Calculated properties

zinc blende gallium monoarsenide, Ga vacancy defect complexed with an As vacancy defect, charge +1, spin 1/2, about Cs symmetry, nucleus: As with 4 Ga at 2.45 to 2.47 Å, 4.06 Å from the atom with the most spin | PBEsol on HSE06 geometries (remark: sensitive to the k-mesh; the isotropic part lacks core polarization; in a test radical the isotropic part was over 25% off the all-electron value) | ⁷⁵As isotropic hyperfine coupling constant a_iso: 12.9 MHz | ⁷⁵As anisotropic hyperfine constant b (A∥ = a + 2b): 15.8 MHz